Calculated properties

Within RPBE, Cl at the (20-21)[1-210] symmetric tilt grain boundary of hcp Ru (one solute atom per 0.72 nm²) (remark: the same calculation in r2SCAN missed its lab check) is found to have a segregation energy at the most stable site, relative to a substitutional site in bulk Ru (negative = favorable segregation) of -1.34 eV.

Within r²SCAN, Bi-segregated Cu(111)/wz-AlN(000-1) coincidence interface, N-terminated (one solute atom per 0.72 nm², matched at 13:9 surface cells, rotated by 13.9°, AlN strained by -2.2% and -2.2%) (remark: not checked against measurements; an idealized interface, with no sites tried inside the AlN; the cell's two interfaces act on each other across the thin layer; may depend strongly on the coverage; the fracture surfaces are metastable; the conductor would break within itself first) is found to have a free-surface segregation energy of a substitutional solute in copper, segregated to the Cu fracture surface (negative if bound) of -3.55 eV.

Within LC-ωPBE-D3(BJ)/SMD//B3LYP-D4 with no outer waters, the aqueous conversion of [Pb(C2H3O2)2(H2O)] (roughly square pyramidal, singlet, ligand bound by 4 carboxyl O) to [Pb(C2H3O2)2] (pyramidal, with the ion at the apex, singlet, ligand bound by 4 carboxyl O) (balanced by liquid water; ligand, in any protonation state: acetate) (remark: not checked against measurements) is found to have a change in standard Gibbs free energy at 25 °C of -1.3 kJ mol⁻¹.

Within BEEF-vdW on rescaled rev-vdW-DF2 geometries, F diffusion into the Al-terminated RuAl(100) surface (the most weakly bound atom of an adsorbed layer of 9.8 F atoms/nm² (7 per cell), with the others left on the surface, from its most stable site on the surface to that up to 2.15 Å deep) (remark: not checked against measurements; the saddle leads to a state with another adatom moved) is found to have an energy barrier for the entire pathway, neglecting zero-point vibrational energy of 2.48 eV.

Within one-shot HSE06 on r2SCAN+rVV10 orbitals and geometries, a free-standing (101) film of 6 cation layers cut from anatase (I41/amd) TiO2 (2×1 cell, bare, doped with 1 Y for Ti and 1 interstitial H per 39 Å² cell, dopants in the outermost cation layer) (remark: not checked against measurements; the k-mesh can miss a band edge) is found to have an ionization energy of the surface near the dopants of 6.87 eV and a far-side ionization potential (IP) of 8.37 eV.

Within ωB97X-D3(BJ), the gas-phase formation of WH2Br3 and AlH2Br from WHBr4 and AlH3 via ligand exchange is found to have a ΔS_rxn at 298 K and 1 bar of 31.6 J/(mol K) and a ZPE correction to ΔH_rxn of 3.6 kJ mol⁻¹.

the reaction 7 Al(C2H5)3(g) + [NiCl2]2(g) → Ni2Al3(s) + 4 Al(C2H5)2Cl(g) + 13 C2H4(g) + 13/2 H2(g) was studied in r2SCAN+rVV10//rev-vdW-DF2 (remark: this method missed its lab check, putting depositions too far uphill), where its reaction energy from total electronic energies equals 3.71 eV, its free energy of reaction, ΔGr, at 200 °C and a partial pressure of 1 bar for each gas equals -7.16 eV, its free energy of reaction, ΔGr, at 300 °C and a partial pressure of 1 bar for each gas equals -9.05 eV and its free energy of reaction, ΔGr, at 400 °C and a partial pressure of 1 bar for each gas equals -10.93 eV.

rhombohedral InGaZnO4 (R3m) with Te substituting for 11.1% of the Ga (1.4×10²¹ dopants per cm³) (crystal with Ga and Zn in separate layers, periodic array of neutral dopants, at the undoped r2SCAN lattice, site symmetry m, no spin-orbit coupling) was studied in TASK on r2SCAN geometries (remark: not checked against measurements; another form is close in energy, and other methods may prefer it), where its calculated mean energy of the in-gap dopant band (minority spin, VBM = 0) equals 0.56 eV, its calculated lower edge of the minority-spin impurity band in the gap relative to the VBM equals 0.33 eV, its calculated height of the minority-spin in-gap dopant band top above the VB edge equals 0.61 eV, its percentage occupancy of the spin-down (minority) impurity band in the gap equals 100 %, its Te contribution to the minority-spin impurity band in the band gap equals 24 % and its proportion of the impurity-induced minority-spin gap states on the tellurium atom's nearest neighbours equals 55 %.

Within harmonic transition-state theory on r2SCAN+rVV10//rev-vdW-DF2, the reaction HfCp(NH)Cl* → HfCp(NH)* + Cl* on Hf/N-terminated HfN(100) (remark: the same calculation in rev-vdW-DF2 missed its lab check on barriers) is found to have a log10(kf/s⁻¹) at 200 °C of 5.8, a log10(kf/s⁻¹) at 300 °C of 7.1, a log10(kf/s⁻¹) at 400 °C of 7.9 and a log10 of the reverse reaction rate per site in s⁻¹ at unit coverages and 300 °C of 7.6.

Within PBEsol on HSE06 geometries, hafnium on the lanthanum site next to an oxygen self-interstitial in A-type La2O3 (charge +2, spin 1/2, about C1 symmetry, nucleus: La with 8 O at 2.34 to 3.14 Å, 4.88 Å from the atom with the most spin) (remark: the isotropic part lacks core polarization) is found to have an isotropic HFCC for lanthanum-139 of 7.64 MHz and a lanthanum-139 axial hyperfine parameter b (with A∥ = a + 2b) of 8.22 MHz.

thermal-mode ALD Mo on Mo(111) (precursor: MoF6, co-reactant: HCOOH) (doses: 10 Pa for 2 s then 100 Pa for 10 s, with 5 s purges) was studied in a mean-field microkinetic model on RPBE//rev-vdW-DF2 (worse than guessing on published processes) (remark: this model missed its lab check; saturation is unsure, as dense layers rebuild the surface; etching; that may be false, as this functional puts deposition too far uphill), where its net Mo growth per cycle at 300 °C equals -130 atoms/nm² and its net Mo growth per cycle at 400 °C equals -420 atoms/nm².

Manganese diffusion via vacancies in hexagonal VN (P-6m2) (on V's site, paired with a vacancy of V) was studied in RPBE on r2SCAN geometries, where its μ(Mn) in the lowest-energy state equals 2.10 μ_B.

Within r2SCAN on HSE06 geometries, Al on Hf's site next to W on Hf's site in monoclinic HfO2 (P21/c) (charge -1, spin 1, about C1 symmetry, nucleus: O with 1 W at 2.14 Å and 3 Hf at 2.15 to 2.26 Å, 2.14 Å from the atom with the most spin) is found to have a ¹⁷O nuclear quadrupole coupling e²Qq/h of -1.85 MHz and a spin density integrated over the atom's Voronoi cell of 0.069 electrons.

Within ωB97M-V/SMD//B3LYP-D4, the aqueous-phase hydrolysis of the Si-O linkage by water in the Si(OSiH3)F2-OSiH3 cluster representing SiO2 (no further explicit waters, etchant at 1 mol/L, direct path with no adduct) (remark: this method missed its lab check) is found to have an electronic energy of the reactant complex relative to the isolated reactants of -17.2 kJ mol⁻¹, an electronic energy of the transition state relative to the separated reactants (Si-O forms, Si-O breaks and H transfer) of 93.4 kJ/mol and a ΔE_elec of the product complex vs. separated reactants of -6.8 kJ mol⁻¹.

Within r2SCAN with HSE06 band edges + a polaron self-interaction correction, Ba on Zr's site in HfZrO4 (P21) (an ordered alloy) (remark: a charge may not be stable; the host's gap may be too narrow; the carriers probably lie mostly on the host's atoms) is found to have a transition level ε(0/-) measured from the VBM of 1.36 eV, a transition level ε(0/-) measured down from the CBM of 4.35 eV, a transition level ε(-/2-) measured from the VBM of 1.55 eV and a transition level ε(-/2-) measured down from the CBM of 4.15 eV.

A chromium interstitial in 2H-MoTe2 (P63/mmc) was studied in DD-RSH-CAM (remark: this charge state isn't settled), where its shortest Cr–Te bond length, q = +2 equals 2.75 Å and its shortest Cr–Mo bond length, q = -1 equals 2.41 Å.

Within HSE06+D3(BJ), H at an interstitial site near the interface between the MoS2 monolayer and its amorphous SiO2 overlayer (5.1 Å into the amorphous SiO2 from interface 2, bonded to 1 O at charge +1, bonded to 1 Si at charge -1) (remark: one site in one model; a metastable level; its depth differs with its charge; this method missed its lab check; includes rebonding) is found to have a configuration coordinate displacement ΔQ for the 0/-1 transition of 10.6 amu^½ Å.

Germanium on the silicon site next to a copper interstitial in alpha-quartz SiO2 (charge +2, spin 1/2, about C1 symmetry, nucleus: O with 1 Si at 1.68 Å, 1 Ge at 1.81 Å and 1 Cu at 1.88 Å, 1.88 Å from the atom with the most spin) was studied in PBEsol on HSE06 geometries, where its isotropic hyperfine parameter a for ¹⁷O equals -25.4 MHz, its axial component of the ¹⁷O hyperfine tensor, (A∥ − A_iso)/2 equals -14.4 MHz, its ¹⁷O nuclear quadrupole coupling e²Qq/h equals 5.93 MHz and its spin density integrated over the atom's Voronoi cell equals 0.082 electrons.

Substitutional W on the Si site at the Si core of a Lomer dislocation in cubic SiC (F-43m) (Burgers vector 1/2⟨110⟩, line along ⟨110⟩, glide plane (001), core structure: 5/7 ring, one defect per 12.3 Å of line) was studied in r²SCAN (remark: the crystal between the cell's cores is strongly sheared), where its d_min(W–X) in bulk, X = any neighboring atom, charge state +1 equals 1.99 Å, its Löwdin charge of W in the bulk, charge state +1 equals 1.16 e and its Hirshfeld μ(W), bulk site, charge state +1 equals 0.67 μ_B.

TiO2 (anatase, 12 f.u.) with Ti partially replaced by 4 Zn and 8 Ta (lowest arrangement found, stress-free, space group P-1, the ideal anatase cell's axes a ≤ b) was studied in GGA-PBEsol (remark: the same calculation in PBEsol on the r2SCAN+rVV10 structure missed its lab check), where its ε∞ along a equals 4.86, its ε^∞_bb equals 4.98 and its clamped-ion dielectric constant in the c direction equals 4.59.

Within r2SCAN-D4//ωB97X-D3(BJ), the product complex of the gas-phase protolysis RuOF4 + (CH3)3CNH2 → RuO((CH3)3CNH)F3 + HF (singlet) (remark: not checked against measurements) is found to have a H(298 K) − ΣH(free reactants, 298 K) of -137.1 kJ mol⁻¹.

An N atom (bonded to 4 Ga at 1.93 to 1.98 Å; 3.1 Å from the defect's centre; 6.0 Å into the GaN from the interface at the N face (000-1) of GaN) at an N vacancy (charge +1; 6.0 Å into the GaN from the interface at the N face (000-1) of GaN) in a stack of Si3N4 on the polar faces of GaN was studied in HSE06 ΔSCF (remark: atoms' shifts narrowly missed their lab check; one small model of the interface), where its XPS binding-energy shift of N 1s from the same atom's defect-free value equals 0.44 eV.

A Cl atom (bonded to 3 Co of the surface; one of 2 alike) of reacted WCl6 (split into Cl4W (on Co) and 2 × Cl (on Co)) on adsorbate-free Co (0001) facet (coverage 1.19 per nm²) was studied in PBEsol ΔSCF on r2SCAN+rVV10 geometries (remark: its lab check passed, but had no case like this; other products may be lower), where its Cl 2p3/2 BE (vs. EF, one-point calibration to experiment) equals 198.67 eV.

Within LDA on rescaled PBEsol geometries, the close-packed step edges (alternating A/B) on the (0001) face of hexagonal Ti (P63/mmc) (unreconstructed, one layer high) (remark: not checked against measurements; fitted to a few narrow terraces) is found to have a step-step interaction coefficient A (energy per unit length A/w², terrace width w) of 411 meV Å.

Within r²SCAN, an O atom (bonded to 2 In and 2 Zn; 3.53 Å from the defect) at an O vacancy holding one H (charge +1; as H on metal; the missing O was bonded to 4 In; nearest metals In at 2.0 Å, In at 2.3 Å, In at 2.5 Å, In at 2.9 Å and Zn at 3.4 Å) in amorphous indium zinc oxide with an atomic In:Zn ratio of 5:1 (remark: not checked against measurements; a learned potential made the glass; without the cell's charged background, about 0.2 eV higher per unit of positive charge; with the core hole its sign may differ) is found to have an initial-state O 1s core-level shift (CLS) from the mean O binding energy in the defect-free film of -0.24 eV and an initial-state oxygen 1s core-electron binding energy minus that of the same atom without the defect of -0.12 eV.

Within HSE06 on r2SCAN geometries, an In atom (bonded to 5 O; 3.76 Å from the defect) at interstitial H (charge -1; as H on metal; nearest metals Ga at 1.7 Å, Ga at 1.8 Å, Ga at 2.7 Å, Ga at 2.9 Å and Zn at 3.2 Å) in amorphous In-Ga-Zn oxide (In:Ga:Zn = 1:4:1) (remark: such values missed their lab check, which had only other elements; a learned potential made the glass; usually not the lowest form at this charge) is found to have a ¹¹⁵In NQCC (C_Q) of -305 MHz.

The nearest metal to an H on metal at an O vacancy holding one H (charge +1) in amorphous gallium zinc oxide with an atomic Ga:Zn ratio of 1:2 was studied in LAK ΔSCF on r2SCAN geometries (remark: not checked against measurements; a learned potential made the glass; without the cell's charged background, about 0.2 eV higher per unit of positive charge; some sites include a lasting rearrangement of the glass), where its site-averaged Ga 2p CLS (16 Ga sites, site BE minus mean Ga BE in the defect-free film) equals 0.26 eV, its Ga 2p binding energy minus its mean value in the defect-free film (minimum over 16 Ga sites) equals -0.14 eV, its Ga 2p core-level binding energy shift relative to the Ga average in the defect-free film (maximum over 16 sites where the atom is Ga) equals 0.68 eV, its relative Ga 2p binding energy (Ga mean in the defect-free film set to zero), mean across the 13 sites with 3 O + 1 H coordination equals 0.26 eV, its relative Ga 2p binding energy (Ga mean in the defect-free film set to zero), mean across the 3 sites with 4 O + 1 H coordination equals 0.26 eV and its site-averaged Zn 2p CLS (5 Zn sites, site BE minus mean Zn BE in the defect-free film) equals 0.25 eV.

Titanium on the aluminum site in zincblende AlAs (net spin 1 μB at charge 0 and 2 μB at charge -1) was studied in r2SCAN + one-dimensional multiphonon theory with HSE06 coupling (remark: other routes probably dominate; such values missed their lab check badly, and real capture can be far faster), where its electron trapping cross-section at room temperature, direct multiphonon mechanism, trap charge 0 before capture equals 1.6e-21 cm².

An N atom (in H3N2; bonded to 2 H and N, and to In of the surface) of the adsorbed product of the step N2H4 → NHNH2* + H* (N2H4 dissociates at a bond to H) on bare InAs(110) (coverage 0.64 per nm²) was studied in HSE06 ΔSCF on r2SCAN+rVV10 geometries (remark: its lab check passed, but had no case like this; the product may have lower forms), where its N 1s binding energy (referenced to the vacuum level of the adsorbate-free surface, calibrated to one measured line) equals 404.74 eV.

An O atom (bonded to 2 In and 1 Ga; 3.88 Å from the defect) at interstitial H (charge -1; as a hydroxyl; nearest metals Ga at 2.6 Å, In at 2.6 Å, In at 2.6 Å, Ga at 3.1 Å and In at 3.2 Å) in amorphous indium gallium oxide with an atomic In:Ga ratio of 1:1 was studied in r²SCAN (remark: such values missed their lab check; a learned potential made the glass; it may ionize in a larger cell; metals trap two of the electrons, and in HSE06 such forms are almost never as stable as charge +1; includes a lasting rearrangement of the glass), where its nuclear quadrupole coupling constant C_Q of ¹⁷O equals 4.42 MHz and its quadrupole asymmetry parameter η equals 0.31.

the aqueous cleavage of the Ge-H bond of Ge(GeH3)3-H (a cluster model of germanium) by HF with H3O⁺ (3 further explicit waters, etchant at 1 mol/L, its parts already together, direct path with no adduct) was studied in ωB97M-V/C-PCM//B3LYP-D4 (remark: this method missed its lab check; the change with temperature is unreliable; ωB97M-V's barriers for Ge and SiGe are far above those from measured etch rates), where its log₁₀(k_TST/s⁻¹) per bond (80 °C, [preassociated etchant] = 1 M) equals -9.8.

Within RPBE//rev-vdW-DF2, SiHCl2 adsorbate on Ni/Si-terminated NiSi(111) with a preadsorbed dmap density of 1.9 nm⁻² (1.54 nm² cell, dmap: 1-dimethylamino-2-propoxide) (remark: the same calculation in rev-vdW-DF2 missed its lab check on clean surfaces; the layer has a lower arrangement that the search missed; the clean surface's cell may differ in width) is found to have a ΔE_ads relative to the clean surface (positive = weaker adsorption) of -0.17 eV.